{"formula": "hafnium zirconium oxide (HfZrO₄)", "sg": "Pc", "case": "H interstitial complexed with Zr-site Y, polar o-phase, (001) planes stacked Hf/Zr/Hf/Zr, q = -2", "xc": "r2SCAN meta-GGA", "Bader charge of O (one atom 2.8 Å from the defect's centre) [e]": -1.36, "Bader charge of O (mean over 2 atoms 3.1 Å from the defect's centre) [e]": -1.35, "Bader charge of O (one atom 3.2 Å from the defect's centre) [e]": -1.32, "Bader charge of O (one atom 3.3 Å from the defect's centre) [e]": -1.35, "Bader charge of O (mean over 3 atoms 3.4 Å from the defect's centre) [e]": -1.35, "Bader charge of O (one atom 5.0 Å from the defect's centre) [e]": -1.33}
{"formula": "reaction Rh(acac)(cod)* → Rh(cod)* + acac* on Rh(211) precovered with 1.1 acac per nm²", "case": "1.78 nm² cell, acac: acetylacetonate, cod: 1,5-cyclooctadiene", "xc": "optB88-vdW//rev-vdW-DF2", "remark": "the same calculation in rev-vdW-DF2 missed its lab check on clean surfaces' barriers; the barrier may be far too high, as the path may not begin at the reactant's lowest pose; the clean surface was searched harder than the layer", "energy of the transition state less that on the clean surface, both relative to the gas [eV]": 1.18}
{"formula": "zirconium silicide (ZrSi₂)", "sg": "Cmcm", "case": "free-standing 3.96 nm thick (010) film, 26-atomic-layer slab, both surfaces Si-terminated, unrelaxed spacing of 2.14 Å to the subsurface Zr layer, T = 300 K, transport along [001]", "xc": "PBEsol + non-self-consistent spin-orbit coupling on rescaled r2SCAN geometries", "remark": "not checked against measurements", "ballistic conductance per width (Fermi level shifted by -0.2 eV) [G₀/nm]": 19.3, "ballistic conductance per width (Fermi level shifted by -0.1 eV) [G₀/nm]": 19.7, "ballistic conductance per width (Fermi level shifted by +0.1 eV) [G₀/nm]": 19.3, "ballistic conductance per width (Fermi level shifted by +0.2 eV) [G₀/nm]": 19.2}
{"formula": "the second transition state in the aqueous cleavage of the Si-O bond of Si(NH2)2(OH)-OSiH3 (a cluster model of silicon oxynitride) by H2F3⁻", "case": "3 further explicit waters, etchant at 1 mol/L, associative path; at this point: H transfer", "xc": "ωB97M-V/SMD//B3LYP-D4", "Si-O Wiberg bond order (bond to the leaving group)": 0.69, "intrinsic atomic orbital charge on the central Si [e]": 1.88, "intrinsic atomic orbital charge on the leaving O [e]": -1.02}
{"formula": "clean NiAl(110) slab", "case": "surface Ni atom (bonded to 6 Al and 4 Ni, and to Cl and W of the adsorbate; level with the adsorbate-free surface's top heavy atom) beside intact adsorbed WCl6, areal coverage of 1.08 per square nanometer", "xc": "r2SCAN on r2SCAN+rVV10 geometries", "remark": "partly dissociated, with a bond stretched by over 18%; may be in another magnetic state; at best metastable, as a reacted form is lower", "Bader charge of Ni (ground state) [e]": -1.14, "Bader charge of Ni (with the core hole, counting its charge) [e]": -0.40}
{"formula": "TiO₂(001) (anatase, hydroxylated, terminal OH at 4.7 nm⁻²)", "case": "F atom (bonded to Ti of the surface; one of 2 alike) of reacted XeF2 (split into Xe (with no bond to the surface) and 2 × F (on Ti)), areal coverage of 0.78 per square nanometer", "xc": "r2SCAN ΔSCF on r2SCAN+rVV10 geometries", "remark": "not checked against measurements; the real surface's full reconstruction is left out; other products may be lower", "core-level F 1s binding-energy shift (relative to F bonded to Xe in gaseous XeF2) [eV]": -1.94, "initial-state part of the F 1s shift (relative to F bonded to Xe in gaseous XeF2) [eV]": -0.29, "final-state (screening) part of the F 1s shift (relative to F bonded to Xe in gaseous XeF2) [eV]": -1.65}
{"formula": "the reaction Ti(N(CH3)2)3Cp(g) + [AlI3]2(g) + 3 H2(g) → TiAl(s) + AlCp(g) + 3/2 HN(CH3)2(g) + 3/2 CH3NCH2(g) + 6 HI(g)", "xc": "RPBE//rev-vdW-DF2", "remark": "this method missed its lab check, putting depositions too far uphill", "electronic reaction energy [eV]": 8.85, "reaction free energy with each gas at 1 bar (200 °C) [eV]": 4.74, "reaction free energy with each gas at 1 bar (300 °C) [eV]": 3.96, "reaction free energy with each gas at 1 bar (400 °C) [eV]": 3.20}
{"formula": "nitrided SiO₂ on Si₀.₇₅Ge₀.₂₅(110) pseudomorphically strained to Si", "case": "N dangling bond (backed by two Si) with O in place of the N (charge 0; 0.1 Å into the amorphous SiO2 from the interface; nearest its centre are O at 0.0 Å, Si at 1.6 Å and Si at 1.6 Å) in a stack", "xc": "PBEsol on HSE06 geometries", "remark": "atoms' shifts narrowly missed their lab check; one small model of the interface", "initial-state Si 2p binding-energy shift caused by the defect (one atom 1.6 Å from the defect's centre, the lower in value of 2 sorts there) [eV]": 0.25, "initial-state Si 2p binding-energy shift caused by the defect (one atom 1.6 Å from the defect's centre, the higher in value of 2 sorts there) [eV]": 0.39, "initial-state O 1s binding-energy shift caused by the defect (one atom 2.5 Å from the defect's centre) [eV]": 0.05, "initial-state O 1s binding-energy shift caused by the defect (one atom 2.6 Å from the defect's centre) [eV]": 0.04, "initial-state N 1s binding-energy shift caused by the defect (one atom 2.8 Å from the defect's centre) [eV]": 0.06, "initial-state O 1s binding-energy shift caused by the defect (one atom 3.1 Å from the defect's centre) [eV]": -0.36}
{"formula": "4H-SiC(0001) with single-bilayer steps and hydrogen passivation everywhere but the reaction site", "case": "reaction SiH3Cl(g) → SiH3* + Cl* (dissociative adsorption) at two neighbouring atoms of a step's edge (bare C and bare C), 2.62 nm² surface cell", "xc": "ωB97M-V//r2SCAN+rVV10", "remark": "not checked against measurements", "adsorption energy before reaction (negative if bound) [eV]": -0.32, "reaction energy (from the separated reactants to the product) [eV]": -2.38}
{"formula": "Si(100)-(2×1), with one H on each dimer atom", "case": "etch step (*Si)2(*SiH)SiH → the surface without it + SiH2(g) (SiH2 leaving, with its neighbour's H), 1.18 nm² cell", "xc": "r2SCAN+rVV10", "remark": "for the first to leave a perfect terrace; its k-points omit Γ, so the gap may be too wide", "highest occupied level of the slab (after the step, with any gaseous product gone, relative to vacuum) [eV]": -5.16, "lowest unoccupied level of the slab (after the step, with any gaseous product gone, relative to vacuum) [eV]": -4.44}
{"formula": "Q³ α-cristobalite SiO₂(101) surface (4.9 SiOH nm⁻²)", "case": "band of the symmetric C-H stretch of CH3 bonded to C (one mode per cell) at the reacting site before the step O-Ru(EtCp)* + N2H4 → O-Ru(NHNH2)* + EtCpH (earlier: Ru(EtCp)(dmpd) binds at O-H and loses dmpd as Hdmpd; dmpd = 2,4-dimethylpentadienyl), cell area 1.6 nm²", "xc": "rev-vdW-DF2", "remark": "such values missed their lab check in r2SCAN+rVV10", "harmonic wavenumber [cm-1]": 2941}
{"formula": "amorphous Si₃N₄ at surface coverages of 4.3 nm⁻² for NH₂ and 4.3 nm⁻² for NH", "case": "band of the antisymmetric Si-N stretch of N bonded to three Si (mixed with the skeletal bend at Si bonded to four N and Si; one mode per cell) at the reacting site after the step N-H* + SiMe3(NMe2) → N-SiMe3* + HNMe2, cell area 1.2 nm²", "xc": "GGA-PBEsol", "remark": "not checked against measurements; one small patch, and a learned potential made the glass; the product may have lower forms", "infrared intensity (per cell, field normal to the surface) [km/mol]": 210}
{"formula": "hydroxylated monoclinic HfO2(-111), with 2.3 terminal OH and 2.3 bridging OH per nm²", "case": "reaction O-H* + Ge2H6 → O-GeH3* + GeH4 (first ligand exchange; GeH3 = germyl), 1.31 nm² cell", "xc": "r2SCAN+rVV10", "remark": "this method missed its lab check on barriers", "activation barrier (from the adsorbed state) [eV]": 1.17, "transition-state energy (relative to the separated reactants) [eV]": 0.43, "reverse barrier (from the adsorbed products) [eV]": 0.94, "overall barrier (largest rise from any state to a later one, desorption included) [eV]": 1.17}
{"formula": "bare cubic TaN(100), distorted", "case": "surface Ta atom (bonded to 5 N, and to Cl of the adsorbate; 0.5 Å below the adsorbate-free surface's top heavy atom; one of 3 alike) beside reacted PCl3 (split into P (on N and Ta) and 3 × Cl (on Ta)), coverage 0.65 per nm²", "xc": "r2SCAN+rVV10", "remark": "the thin slab distorts; the surface is metastable, as it has a lower form; other products may be lower", "shortest bond length Ta-N [Å]": 2.17, "longest bond length Ta-N [Å]": 2.31, "bond length Ta-Cl (to the adsorbate) [Å]": 2.35}
{"formula": "ruthenium silicide (RuSi)", "sg": "Pm3̄m", "case": "vacancy-assisted Ag migration, on the Si sublattice, in a pair with one Si vacancy", "xc": "RPBE on r2SCAN geometries", "remark": "the same calculation in r2SCAN missed its lab check; may not be converged with the cell's size", "activation energy of diffusion at a fixed vacancy concentration [eV]": 2.30}
{"formula": "alpha-Al₂O₃", "case": "Al self-interstitial, N↑ − N↓ equivalent to 0 μB at q = -1 and 1 μB at q = -2, higher-lying local minimum at q = -1", "xc": "r2SCAN meta-GGA", "mass-weighted displacement ΔQ between the charge states (-1/-2) [amu^½ Å]": 2.87, "largest displacement of an atom between the charge states (-1/-2) [Å]": 0.25}
{"formula": "Ge₄Se₃S", "sg": "P1̄", "case": "Si interstitial, chemically ordered alloy", "xc": "HSE06 hybrid DFT", "distance from the Si atom to its nearest neighbour, S (charge +4) [Å]": 2.14, "distance from the Si atom to its nearest neighbour, S (charge +2) [Å]": 2.14, "distance from the Si atom to its nearest neighbour, S (charge 0) [Å]": 2.15, "distance from the Si atom to its nearest neighbour, S (charge -2) [Å]": 2.12}
{"formula": "TiAl₃ intermetallic", "sg": "I4/mmm", "case": "dissolved Bi, chemical-potential range limited by precipitation of the pure elements or by vacancies forming spontaneously, without other compounds as competing phases", "xc": "optB86b-vdW on r2SCAN geometries", "remark": "the same calculation in r2SCAN missed its lab check; this route is in doubt", "equilibrium activation energy of diffusion by Al vacancies, from its most stable site (Ti-rich) [eV]": 2.31, "equilibrium activation energy of diffusion by Al vacancies, from its most stable site (Al-rich) [eV]": 2.85}
{"formula": "clean Ir(111) surface", "case": "band of the bend of CH bonded to two C and Co (the 6th highest in wavenumber of 6 such; 4 modes per cell) at the reacting site after the step CoCp(CO)2 → Co(C5H5)(CO)* + CO*, cell area 1.0 nm²", "xc": "r2SCAN+rVV10", "remark": "such values missed their lab check in r2SCAN+rVV10; the product may have lower forms", "harmonic wavenumber (intensity-weighted mean) [cm-1]": 853, "harmonic wavenumber with D in place of H [cm-1]": 672}
{"formula": "wurtzite GaN", "sg": "P63mc", "case": "Mn on Ga's site next to Sc on Ga's site, charge +1, spin 3/2, about Cs symmetry, nucleus: Mn with 4 N at 1.85 to 1.96 Å, part of the defect and with the most spin", "xc": "HSE06 hybrid DFT", "remark": "not checked against measurements", "quadrupole coupling eQVzz/h of ⁵⁵Mn [MHz]": -82.3, "field-gradient asymmetry η": 0.28}
{"formula": "hafnium boride (HfB₂)", "sg": "P6/mmm", "case": "B-site Si, chemical-potential range limited by precipitation of the pure elements or by vacancies forming spontaneously, without other compounds as competing phases", "xc": "PBEsol on r2SCAN geometries", "remark": "not checked against measurements; may not be converged with the cell's size", "solution energy (Hf-rich, Si from bulk Si) [eV]": 1.05, "solution energy (B-rich, Si from bulk Si) [eV]": 2.66}
{"formula": "GaAlAs₂ in the P-4m2 structure with 12.5% Be occupancy of the Al sublattice (1.4×10²¹ cm⁻³)", "case": "atomically ordered alloy, neutral dopants on a regular lattice, r2SCAN cell of the dopant-free crystal, SOC off", "xc": "LAK on r2SCAN geometries", "remark": "not checked against measurements", "Fermi level below the valence band edge (undoped host with as many holes in jellium) [eV]": 0.284}
{"formula": "hafnon (HfSiO₄)", "case": "H interstitial complexed with Hf-site Ti, most stable configuration of each charge state", "xc": "HSE06 hybrid DFT", "remark": "the pair may not be bound; not checked against measurements", "transition level above valence band (0/-2) [eV]": 5.26, "pressure coefficient of the transition level's height above the valence band (0/-2) [meV/GPa]": 7, "pressure coefficient of the transition level's depth below the conduction band (0/-2) [meV/GPa]": 17}
{"formula": "tetragonal ZrO₂ in P42/nmc with non-compensating O vacancies at 3.12% of the O sites", "case": "pseudomorphic to the polar phase's (111) plane biaxially strained by +2%, adopting its own minimum-energy orientation, Zr₃₂O₆₂ cell", "xc": "r2SCAN+rVV10", "remark": "this method missed its lab check", "energy relative to the polar Pca21 film [meV per formula unit]": 13.5}